Simulation summary

formula; space group; case; theory; remark; result
Hg(CF3SO3)2·2H2O; P-1, #2; -; r²SCAN+rVV10; -; "Hg 5d orbital occupancy per atom 9.9; occupied Hg 5d band center relative to the valence band maximum -4.30 eV; H 1s orbital occupancy per atom 0.3; occupied H 1s band center relative to the valence band maximum -7.26 eV; C 2p orbital occupancy per atom 1.5; occupied C 2p band center relative to the valence band maximum -7.57 eV"
Y3TeI7; P3m1, #156; -; r²SCAN+rVV10; -; formation enthalpy -1.61 eV/atom
C8H20F6N4O6PRh2; P-1, #2; -; r²SCAN+rVV10 shifted to the HSE06 gap; -; "calculated absorption onset relative to the band gap 0.19 eV; direct-transition absorption onset at α = 10 × 10⁴ cm⁻¹ 2.50 eV; absorption coefficient at 589 nm from direct transitions 0.015 per μm; ideal solar cell efficiency for a 0.5 μm thick absorber with direct absorption only 6.4 %"
SrPd2B2C; I4/mmm; -; r2SCAN; -; "Pd 4d orbital occupancy per atom 9.2; centroid of the occupied Pd 4d PDOS (E_F = 0) -3.92 eV; B 2p orbital occupancy per atom 2.5; centroid of the occupied B 2p PDOS (E_F = 0) -4.75 eV; C 2p orbital occupancy per atom 3.6; centroid of the occupied C 2p PDOS (E_F = 0) -4.27 eV"
Y2Pt3Cu; P63/mmc; -; r2SCAN; -; "V_zz at the Y nucleus 0.09 ×10²¹ V/m²; EFG asymmetry parameter η at the Y site 0.00; V_zz at the Cu nucleus -4.41 ×10²¹ V/m²; EFG asymmetry parameter η at the Cu site 0.00; unsigned quadrupole coupling constant (QCC) of Cu 23.5 MHz; position of the highest-frequency peak in the copper NQR spectrum 11.7 MHz"
vanadium gallium carbide (V6Ga2C); I4/mmm, #139; -; r2SCAN; -; "wavelength of the reflectance dip 480 nm; reflectance at the local minimum of the reflection spectrum 50 %"
Ca3Ag3SbAs2; P-62m, #189; -; r2SCAN; -; "elastic stiffness constant C11 108 GPa; elastic stiffness constant C12 33.5 GPa; elastic stiffness constant C13 42.7 GPa; elastic stiffness constant C33 119 GPa; elastic stiffness constant C44 40.7 GPa"
LiPrPtSn intermetallic; F-43m, #216; Mössbauer hyperfine parameters of 119Sn; r2SCAN; -; "isomer shift (IS) at the Sn site relative to CaSnO3 or SnO2 1.65 mm/s; ΔE_Q(Sn) 0.00 mm/s"
Eu(BH4)2; Pbcn, #60; -; r2SCAN; -; "Eu 5d orbital occupancy per atom 0.9; occupied Eu 5d band center relative to the valence band maximum -6.72 eV; Eu 4f orbital occupancy per atom 7.0; occupied Eu 4f band center relative to the valence band maximum -0.14 eV; B 2p orbital occupancy per atom 2.7; occupied B 2p band center relative to the valence band maximum -5.29 eV"
barium ruthenium fluoride (BaRuF6); R-3m, #166; -; r2SCAN; -; "Ba 5p orbital occupancy per atom 6.0; occupied Ba 5p band center relative to the valence band maximum -11.51 eV; Ru 4d orbital occupancy per atom 5.6; occupied Ru 4d band center relative to the valence band maximum -4.11 eV; F 2p orbital occupancy per atom 5.6; occupied F 2p band center relative to the valence band maximum -4.79 eV"
cesium rubidium neptunium fluoride (CsRb2NpF8); I-4m2, #119; -; r²SCAN+U; -; Np local moment 1.80 μ_B
Y3Co4Al4 intermetallic; I-43m, #217; -; r2SCAN; With all its spins parallel, the crystal lies 9.0 meV per spin above this order in r2SCAN, which is far less than in the model. So its spins don't follow the model, and none of these values can be relied on; θ_CW -174 K